First-principles data

Ag2 In1 Y1 [Fm-3m, no. 225] / r²SCAN / N(E) within ~0.4 eV of EF: 0.338 states/eV per atom
MoGeO2 [C2/m] / r2SCAN+rVV10 / elastic Debye temperature θD: 490.4 K
B4 Ga1 Ti3 [Pmmm, no. 47] / PET-OMAD-S (machine-learned potential) / ΔEf: -0.94 eV atom⁻¹
W3Rh5 [Amm2], at 1.5 GPa / r²SCAN / volume: 14.3 Å^3/atom
Al3 Mg1 [Pm-3m, no. 221], in the unit cell of MgGa3 / PBEsol / theoretical energy gap: 0.00 eV
WV2C3 [Cm] / PBEsol / theoretical energy gap: 0.00 eV
La1 Zr3 [Pmm2, no. 25] / HSE06 (remark: doubtful: it includes the strain energy of another functional's geometry) / ΔEf: 0.20 eV atom⁻¹
Al2 Mg2 S2 Se3 [P-3m1, no. 164] / PET-OMat-S+D3(BJ) (machine-learned potential) / GH: 22.95 GPa / isotropic Young's modulus in the Voigt–Reuss–Hill (VRH) scheme: 58.03 GPa / C11: 101.5 GPa / C12: 33.12 GPa / C13: 15.56 GPa / C33: 57.57 GPa
Al1 N1 O2 Zn2 [Cmc2_1, no. 36] / PBEsol+D3(BJ) / volume: 11.1 Å^3/atom
Mg1 O2 Sr1 [P4/nmm, no. 129] / rigid-ion Morse (force field) / volume: 14.1 Å^3/atom
Cu3 Pt1 [P6_3/mmc, no. 194] / r²SCAN / volume: 12.5 Å^3/atom
F6 Ga1 Y1 [Fm-3m, no. 225] / LDA / total (electronic + ionic) dielectric constant: 5.8